We ran DFT-LDA on a substitutional As impurity at the Sb site in rhombohedral antimony triiodide (#148) (1 in every 8 substituted) (remark: doubtful: it includes the strain energy of another functional's geometry) and found that its ΔE_sub is 0.54 eV.

When In substituting for Ge in Co4GeSi3 (R3) (1 in 4) is calculated with DFT (PBEsol), the ΔE_sub is 1.70 eV.

We ran DFT (PBE) on a substitutional Ta impurity at the Hf site in dihafnium sulfide (Hf2S) (#194) (1 in every 16 substituted) and found that its ΔE_sub is 1.03 eV.

We ran r2SCAN meta-GGA on a substitutional C impurity at the N site (next to 1 Ga and 5 Sc) in Sc3InGa2N6 (#8) (1 in every 12 substituted) and found that its ΔE_sub is 3.98 eV.

When a substitutional Al impurity at the Zn site (site 5 of 5) in ordered Mg0.375Zn0.625O (#156) (1 in every 15 substituted) is calculated with DFT (PBEsol), the ΔE_sub is -2.59 eV.

When a substitutional Pt impurity at the Ni site in nickel monosilicide (NiSi) (#59) (1 in every 16 substituted) is calculated with r2SCAN meta-GGA, the ΔE_sub is -0.02 eV.

We ran PET-OMat-S+D3(BJ) (machine-learned potential) on a substitutional Sc impurity at the Hf site (next to 4 S and 2 Se) in Hf3ZrS5Se3 (#8) (1 in every 6 substituted) and found that its ΔE_sub is 0.30 eV.

When a substitutional Sb impurity at the Se site in AgTlSe (#62) (1 in every 8 substituted) is calculated with DFT (PBE), the ΔE_sub is 1.24 eV.

When a substitutional Nb impurity at the Zr site (4-fold site) in Zr3GeO8 (#121) (1 in every 6 substituted) is calculated with RPBE (remark: doubtful: it includes the strain energy of another functional's geometry), the ΔE_sub is 3.24 eV.

We ran MACE-MPA-0 (machine-learned potential) on Zn substituting for B in BAlSb2 (R3m) (1 in 7) and found that its ΔE_sub is -1.49 eV.

When a substitutional Zn impurity at the Al site in barium aluminum tantalate (Ba2AlTaO6) (#123) (1 in every 4 substituted) is calculated with DFT (PBE) (remark: doubtful), the ΔE_sub is 4.53 eV.

When a substitutional Sc impurity at the Ti site in rocksalt titanium carbide (1 in every 16 substituted) is calculated with r2SCAN meta-GGA, the ΔE_sub is 1.33 eV.

We ran SevenNet-l3i5 (machine-learned potential) on Cl substituting for Se in antifluorite Li2Se (Fm-3m) (1 in 16) and found that its ΔE_sub is -0.17 eV.

When Pb substituting for Tl in CsTlClBr (P4mm) (1 in 8) is calculated with DFT (PBE) (remark: doubtful), the ΔE_sub is 1.62 eV.

We ran DFT (PBEsol) on a substitutional Au impurity at the Rh site in YRh2Si2 (#139) (1 in every 10 substituted) and found that its ΔE_sub is 1.68 eV.

When a substitutional Nb impurity at the Zr site (site 1 of 2) in HfZr2GeO8 (#6) (1 in every 4 substituted) is calculated with DFT (PBEsol), the ΔE_sub is 3.14 eV.

We ran r2SCAN+D3(BJ) on a substitutional Hf impurity at the Bi site in demicheleite-(I) (bismuth sulfoiodide) (1 in every 8 substituted) and found that its ΔE_sub is -1.53 eV.

When a Sn substitutional in fcc titanium (1 in every 27 substituted) is calculated with PET-MAD-S 1.6 (machine-learned potential), the ΔE_sub is -1.49 eV.

When a substitutional Ga impurity at the Co site in FeCoC2O6 (#148) (1 in every 4 substituted) is calculated with DFT-LDA, the ΔE_sub is -1.80 eV.

When a substitutional Ga impurity at the Cu site (site 2 of 2) in MgCuO2 (#11) (1 in every 8 substituted) is calculated with rev-vdW-DF2 (remark: doubtful: it includes the strain energy of another functional's geometry), the ΔE_sub is -2.51 eV.

When a substitutional Al impurity at the Sn site in SnSi2Ge3 (#156) (1 in every 4 substituted) is calculated with PET-OMat-S (machine-learned potential), the ΔE_sub is -0.05 eV.

When a substitutional Ti impurity at the Zr site (site 3 of 3) in Zr5Al2C3 (#12) (1 in every 15 substituted) is calculated with r2SCAN meta-GGA, the ΔE_sub is 0.18 eV.

We ran DFT (PBEsol) on a substitutional S impurity at the Cl site in magnesium chloride (MgCl2) (#136) (biaxial ε∥ = -1% on (001), doping level 1/16) (remark: doubtful: it includes the strain energy of another functional's geometry) and found that its ΔE_sub is 2.83 eV.

We ran PBEsol+D3 on Sb substituting for S in Ga2CS (R3m) (1 in 7) (remark: doubtful: it includes the strain energy of another functional's geometry) and found that its ΔE_sub is 3.17 eV.

When a substitutional Cd impurity at the Al site (site 1 of 2) in GaAl2Sb3 (#156) (1 in every 8 substituted) is calculated with PET-OMat-S (machine-learned potential), the ΔE_sub is 0.58 eV.

We ran DFT (PBE) on a substitutional Ga impurity at the Si site (site 1 of 2) in 4H-silicon carbide (1 in every 16 substituted) and found that its ΔE_sub is 2.49 eV.

When Zn substituting for Ga in GaAlBAs3 (P3m1) (1 in 9) is calculated with PET-OMat-S (machine-learned potential), the ΔE_sub is 0.38 eV.

When Sb substituting for Se (site 1 of 3) in Mo2SSe3 (P3m1) (1 in 12) is calculated with r2SCAN+D3(BJ), the ΔE_sub is 2.14 eV.

We ran optB86b-vdW on a substitutional Al impurity at the Mg site in ordered Mg0.5Zn0.5O (#123) (1 in every 8 substituted) (remark: doubtful: it includes the strain energy of another functional's geometry) and found that its ΔE_sub is 1.27 eV.

We ran r2SCAN meta-GGA on a substitutional Ge impurity at the Al site (site 1 of 2) in Ga2AlAs3 (#1) (1 in every 4 substituted) (remark: doubtful: it includes the strain energy of another functional's geometry) and found that its ΔE_sub is 1.95 eV.

When a substitutional Sn impurity at the In site in copper indium telluride (CuInTe2) (#122) (1 in every 8 substituted) is calculated with MACE-MPA-0 (machine-learned potential), the ΔE_sub is 0.66 eV.

When a substitutional Ge impurity at the Al site (next to 6 Al, 2 Cu, 2 Mo and 2 Ta) in TaMoCuAl5 (#123) (1 in every 20 substituted) is calculated with revTPSS (remark: doubtful: it includes the strain energy of another functional's geometry), the ΔE_sub is -0.26 eV.